| compound | space group | functional | real part of the relative permittivity at 633 nm | imaginary dielectric function ε_2(633 nm) |
|---|---|---|---|---|
| triclinic Ag₅In₄ | P1̄ | r²SCAN | -22 | 14 |
| orthorhombic Ca₆Ag₅Sn | Immm | r²SCAN | -7.0 | 7.5 |